Simulation summary

La₃BiS₃ (space group C2/m); PBEsol; formation energy: -1.80 eV per atom